bixbyite Sc2O3, oxygen–scandium divacancy (V(O)–V(Sc)), charge -1, on the Sc site with 6 O at 2.08 to 2.16 Å, atom: Sc with 5 O at 1.97 to 2.13 Å, 2.3 Å from the defect / r2SCAN ΔSCF (remark: such values missed their lab check, which had only other elements) / scandium 2p core-electron binding energy minus its value at the same site in the defect-free lattice -0.39 eV / Sc 2p XPS chemical shift vs. the mean of all scandium sites in the defect-free crystal -0.42 eV / Sc 2p initial-state CLS vs. the equivalent site in defect-free bulk -0.41 eV / final-state relaxation contribution to the Sc 2p BE shift from the perfect-lattice value at the same site 0.02 eV